Simulation summary

Crystal & System & Method & Remark & Enthalpy at 298 K relative to the separated reactants [kJ/mol] \\
\hline
the product complex of the gas-phase protolysis Ir(acac)(CO)2 + HBr → IrBr(CO)2 + Hacac & singlet; Hacac: acetylacetone (enol), acac: acetylacetonate & ωB97M-V//ωB97X-D3(BJ) & not checked against measurements & -58.7 \\